| compound | case | functional | remark | result |
|---|---|---|---|---|
| (Sc, W) co-doped anatase TiO₂ (2 Sc_Ti + 1 W_Ti in 8 f.u.) | stress-free Cm structure, most stable atomic arrangement found | HSE06 on r²SCAN+rVV10 geometries | not checked against measurements | calculated E_gap 3.68 eV |
| HfO₂ in the monoclinic P21/c phase with Zr on 25% of cation sites, the dopants occupying adjacent cation planes in turn, planes perpendicular to the polar-phase b axis | no applied stress or strain, modeled with a Hf₂₄Zr₈O₆₄ cell | HSE06 on r²SCAN+rVV10 geometries | - | calculated E_gap (counting any defect levels) 5.54 eV |
| wurtzite Al0.75Sc0.25N with Mg on 6.25% of the cation sites and compensating vacancies on 2.08% of the N sites | stress-free, one quasi-random Al33Sc12Mg3N47 cell | HSE06 | this method missed its lab check | calculated E_gap (counting any defect levels) 2.52 eV |
| Pca21-phase Hf₀.₅Zr₀.₅O₂ with germanium on 6.25% of its cation sites and charge-uncompensated vacancies on 1.56% of its O sites | zero stress, single Hf₁₅Zr₁₅Ge₂O₆₃ SQS, homogeneous polarization switching via the tetragonal phase | HSE06 on r²SCAN+rVV10 geometries | the tetragonal structure is distorted | calculated E_gap (at the transition state) 4.18 eV |